When substitutional Bi at the Σ7 (321)[-111] symmetric tilt grain boundary in fcc Au (Bi boundary coverage Γ = 1/(0.32 nm²), extension normal to the boundary at 0 K with the in-plane lattice clamped, bicrystal with 44 sites, least width 5.1 Å and 12 Å between adjacent boundaries) is calculated with PBEsol (remark: not checked against measurements; the boundary with Bi rearranged before its highest stress), the change in ideal tensile strength relative to the clean grain boundary is -22.2 %.
We ran PBEsol on r²SCAN+rVV10 geometries on a shorted metal-ferroelectric-metal structure of Pca2_1 Hf0.5Zr0.5O2(001) with W(110) as top and bottom electrodes (8 cation planes thick, ordered alloy, bcc W strained to fit the film, abrupt single-domain model, polarization counted from cubic fluorite, with Sc in place of all the outermost cations and 1/2 O removed for each outermost cation at its top interface, at the top electrode) (remark: the same calculation in r2SCAN+rVV10 missed its lab check; includes any change in the interface's bonding) and found that its Φn(P away from electrode) − Φn(P toward electrode) is 1.47 eV.
When HF2⁻-mediated Si–O bond scission in the SiO2 model cluster SiF3-OSiH3 in water (with 2 extra explicit water molecules and 1 M etchant, via an associative route) is calculated with DLPNO-CCSD(T)/CBS//B3LYP-D4 plus ωB97M-V/SMD solvation (remark: this method missed its lab check; no saddle was found, so a constrained structure stands in for it), the Gibbs free energy change at 25 °C from the separated reactants to transition state 1 (Si-F bond-forming step) is 29.2 kJ mol⁻¹.
We ran r²SCAN+rVV10 on the reaction Ge2H5* + H* → GeH2* + GeH4(g) (elimination from an adsorbed fragment; the group's GeH3 leaves with the other site's H, and its Ge atom bonds to that site) at the two atoms of one dimer (Si-Ge2H5 and Si-H) on (2×1)-reconstructed Si(001) slab with the remaining surface sites capped by H atoms (2.36 nm² supercell) (remark: its k-points omit Γ, so the gap may be too wide) and found that its computed E_LUMO − E_HOMO of the thin slab before the step (surface states counted) is 1.97 eV.